First-principles data

Task: estimate the DFT-r2SCAN result for an O atom (bonded to 2 In and 1 Ga; 3.02 Å from the defect) at an O vacancy holding one H (charge +1; as H on metal; the missing O was bonded to 3 Ga; nearest metals Ga at 1.7 Å, Ga at 2.1 Å, Ga at 2.2 Å, Ga at 3.4 Å and Ga at 3.6 Å) in indium gallium oxide (amorphous, 1 In per 5 Ga) (remark: not checked against measurements; a learned potential made the glass; the structure isn't a minimum in HSE06; without the cell's charged background, about 0.2 eV higher per unit of positive charge; with the core hole its sign may differ).
Answer: initial-state ΔBE(O 1s) vs. the O mean in the defect-free film -0.34 eV and initial-state ΔBE(O 1s) vs. the same atom without the defect 0.20 eV